| Compound | Symmetry | Functional | Result |
|---|---|---|---|
| Y$_{2}$PaRu$_{2}$ | C2/c, no. 15 | anisotropic Eliashberg theory in PBEsol | anisotropic Eliashberg T$_{c}$ 12.5 K |
| Li$_{6}$B$_{4}$H | P$\bar{3}$1m, no. 162 | a learned potential, on a structure that the potential relaxed and DFT didn't | equilibrium volume V$_{0}$ from ML force field relaxation only (no DFT relaxation) 10.83 Å³/atom; energy of formation ΔE$_{f}$ from a machine-learned interatomic potential at the geometry optimized with that potential rather than DFT -0.133 eV per atom; machine-learned force field energy above the hull of competing phases (MLFF-optimised geometry, not optimised by DFT) 114 meV/atom |